DFT results

Within RPBE at r2SCAN's lattice, Si on Hf's site next to interstitial Cu in monoclinic HfO2 in P21/c (charge 0, C1 symmetry) is found to have a mean Si–O distance (defect Si to 3 O neighbours) of 1.662 Å. A defect pair of zirconium-site aluminum and hafnium-site silicon in ordered Hf0.5Zr0.5O2 in Pc (orthorhombic (polar), alternately stacked (001) planes of Hf and Zr, defect charge -1, C1 point symmetry) was studied in DFT-r2SCAN, where its average distance between the defect Si and its 3 neighbouring O atoms in a supercell of 96 lattice sites sampled at a single k-point equals 1.753 Å and its total magnetic moment (spin contribution) equals 0 Bohr magnetons.